First-principles data

Crystal & Case & Theory & Interatomic separation r(Fe-C) for the 4 C atoms closest to Fe [angstrom] & k_stretch(Fe–C) for the 4 nearest C atoms [eV/Å²] & Interatomic separation r(Fe-Si) for the 6 Si atoms closest to Fe [angstrom] & k_stretch(Fe–Si) for the 6 nearest Si atoms [eV/Å²] \\
\hline
4H-silicon carbide & interstitial Fe atom (Fe_i), 4H phase, in the -2 charge state & r²SCAN & 2.02 & 11.1 & 2.21 & 5.8 \\